The (100) surface of Ti2TaMo6 [C2/m] (7.7 Å film) was studied in PBEsol, where its E_surf equals 3.09 J/m².